First-principles data

HSE06 gives ReAgCaO₅ (P4/nmm) a calculated bandgap energy of 2.65 eV.
HSE06 predicts that Nb₂Ti₆Sr₇O₂₄ (R32) has a calculated bandgap energy of 3.37 eV.